First-principles data

When the product complex of the gas-phase ligand exchange Ta(CH3)3Cl2 + AlH3 → TaH(CH3)2Cl2 + AlH2(CH3) (singlet) is calculated with ωB97X-D3(BJ), the scissile Ta–C bond distance is 4.20 angstrom, the Mayer bond order for the tantalum–carbon bond that undergoes cleavage in the reaction is 0.00, the scissile Al–H bond distance is 2.33 angstrom, the Mayer bond order for the aluminum–hydrogen bond that undergoes cleavage in the reaction is 0.10, the Ta–H separation for the bond created by the reaction is 1.76 angstrom and the MBO of the Ta–H bond that forms in the reaction is 0.87.

When gaseous TaMe3 (name: trimethyltantalum) is calculated with ωB97X-D3(BJ) (remark: a ground state's spin is unsure), the distance from central Ta to ligand C is 2.122 angstrom, the θ_min(C–Ta–C) is 115 ° and the ∠(C–Ta–C)_max is 121 °.